B3LYP predicts that an In3P2As(11-20) slab [P3m1] (4.3 Å film) has an ionization energy of 5.79 eV.